Within HSE06, Pb6CdTe7 (space group #139) is found to have a volume per atom of 33.8 Å3/atom.